Crystal  Symmetry  Functional  DFT energy gap difference (ZrBeSi-type minus starting phase) [eV]  Volume difference of the ZrBeSi-type polymorph relative to the original structure [%]
LiScSn  F-43m  the relaxation of a second structure type (r2SCAN)  0.00  -3.5
half-Heusler ZrNiGe  F-43m  the relaxation of a second structure type (r2SCAN)  -0.82  -4.7